DFT results

According to HSEsol, TiNb2AlC2 (P3m1) has a density of states within about 0.4 eV of the Fermi level of 0.281 states/eV per atom.

At the r²SCAN level, ordered Cs0.75K0.25Au (Pm-3m) shows a mean electron effective mass of 0.38 electron masses.

According to PBEsol, BaSr2ZrAl2O9 (P-3m1) ((0001) in-plane biaxial strain of +0.5%) has a lowest optical phonon at the zone centre (negative if imaginary) of 103.6 cm⁻¹.

According to PBEsol, BiInS3 (R-3) has an elastic constant C33 of 92.78 GPa, an elastic constant C44 of 23.53 GPa, a highest zone-centre vibration of the computed cell of 308.6 cm⁻¹, a Poisson's ratio (Hill average) of 0.372, a longitudinal speed of sound in a polycrystal of 4.155 km/s and a transverse speed of sound in a polycrystal of 1.875 km/s.

According to PBE0, Cd2Mg3S2Te3 (R3m) has a computed band gap of 2.16 eV.

At the PBE0-1/3 level, CdHg2Zn2Te5 (R3m) (at the lattice parameters of MgHg2Zn2Te5) shows a computed band gap of 2.06 eV.

According to PET-OMat-S (machine-learned potential), TiIrPt2 (P4/mmm) has a formation energy of -0.81 eV per atom.

At the HISS level, LiMnCl6 (C2/m) shows a computed band gap of 1.53 eV.

At the r²SCAN level, MoWAl (Fmm2) shows a volume of 15.5 Å³ per atom.

At the LDA level, BeAuVO4 (I-4) (remark: doubtful) shows a hole mass (harmonic mean over directions) of 1.850 m_e.

At the optB88-vdW level, HfS3 (P2_1/m) (-1.5% [010] uniaxial strain) shows a volume of 20.5 Å³ per atom.

At the PBEsol level, Ga3Al2PAs4 (R3m) (-1.6% [11-20] uniaxial strain) shows a computed smallest direct gap of 1.004 eV.

At the HSE06 level, RuRh (P4/mmm) shows a density of states within about 0.4 eV of the Fermi level of 0.790 states/eV per atom.

At the PBEsol level, MgAgCl3 (P-31m) shows a computed band gap of 3.12 eV.

According to WC, Au5Sn2 (P4/mmm) has a density of states within about 0.2 eV of the Fermi level of 0.281 states/eV per atom.

At the MACE-MPA-0 (machine-learned potential) level, BaAgGa3 (I4mm) ((001) in-plane biaxial strain of +2.4%) shows an energy relative to the unstrained cell of 4.508 meV/atom and a mean in-plane stress, positive in tension of 1.249 GPa.